Simulation summary

Within M06-2X, a Zn-on-Cd substitution (site 1 of 4) in Cd₆S₅Se (R3, #146) (1 out of 12) is found to have a computed widest gap near the Fermi level of 4.466 eV and a computed gap between filled and empty levels of 4.466 eV. Within DFT-r2SCAN, a (010)-oriented surface of NiCu₄Al₂ (Cm, #8) (slab thickness = 3.6 Å) is found to have a mean distance to the nearest neighbour of 2.399 Å, a distance between the film's outermost nuclei of 2.087 Å and a shortest distance between two atoms of 2.359 Å. Within DFT-PBEsol, a neutral vacancy on the O sublattice (next to 1 Si) in SnGeSi₂O₈ (P4̄, #81) (supercell size: 24 atoms, reference: pure elements) is found to have a formation energy of 3.28 eV. A (101)-oriented surface of AcZnAsO (P4/nmm, #129) (slab thickness = 11.3 Å) was studied in BEEF-vdW, where its electron affinity equals 2.23 eV. Within DFT-PBEsol, a (112̄0)-oriented surface of Al₂B₂P₃Sb (R3m, #160) (slab thickness = 3.7 Å) is found to have an ionization energy of 4.98 eV. Ti₆Co₇ (R3̄m, #166) was studied in DFT-PBEsol (remark: without LO-TO splitting), where its highest zone-center phonon frequency equals 360 cm-1. Ag₃SnSe₄ (I4̄2m, #121) was studied in r2SCAN+SOC, where its density of states within about 0.4 eV of the Fermi level equals 0.535 states/eV per atom. A two-dimensional (2D) nanosheet of In₇GaSe₈ (Cm, #8) (2-layer-thick film) was studied in HSE06+D3(BJ), where its mean electron effective mass equals 0.17 m_e.